Calculated properties

Formula, Case, Method, Remark, ¹⁷O QCC (C_Q) [MHz]
amorphous In-Ga-Zn oxide (In:Ga:Zn = 2:3:1), "O atom (bonded to 2 Ga at 1.84 to 1.87 Å), defect-free, quenched sample 5", HSE06 on r2SCAN geometries, such values missed their lab check; a learned potential made the glass, 5.50